First-principles data

Sc3Zr5N8 (R-3m), O substituting for N (next to 3 Sc and 3 Zr), 1 in 16
functional: r²SCAN
energy of substitution: -1.78 eV

In$_{4}$Se$_{3}$S (P6$_{3}$mc, no. 186), As$_{\mathrm{S}}$ center, 1 out of 6
functional: PET-OMat-S (machine-learned potential)
remark: doubtful: it includes the strain energy of another functional's geometry
energy of substitution: 1.35 eV

VAl$_{2}$O$_{5}$ (Cmcm, no. 63), (001) surface plane, 14.3 Å slab
functional: HSE
remark: doubtful: it includes the strain energy of another functional's geometry
E$_{surf}$: 0.94 J m-2

Bi$_{4}$SeS$_{3}$Cl$_{4}$ (Pm, no. 6)
functional: rev-vdW-DF2
mean atomic volume: 26.4 A^3/atom

CuYSe$_{2}$ (P2$_{1}$/c, no. 14), Hf$_{\mathrm{Y}}$ center, 1 out of 8
functional: HSE
computed widest gap in the density of states around E$_{F}$: 1.509 eV
computed highest occupied to lowest unoccupied eigenvalue gap: 0.000 eV

Ni$_{2}$TiHf (P2$_{1}$/m, no. 11), (010) surface plane, 9.9 Å slab
functional: MS1
N(E) within ~0.2 eV of E$_{F}$: 0.844 states/eV per atom

SnRuMnTi (F$\bar{4}$3m, no. 216), (110) surface plane, 6.5 Å slab
functional: DFT-LDA
electron work function: 4.71 eV

CoRuHfSc (P4mm, no. 99)
functional: HSE
remark: doubtful: it includes the strain energy of another functional's geometry
enthalpy of formation: -0.71 eV per atom